Calculated properties

At the HLE17 level, Sr₂Sc₂Si₂PN₅ (P1) (remark: doubtful) shows a directionally averaged hole effective mass (harmonic mean) of 1.164 m0. According to r²SCAN, PbCdSSe (P6₃mc) has an electron effective mass m* of 0.50 m0.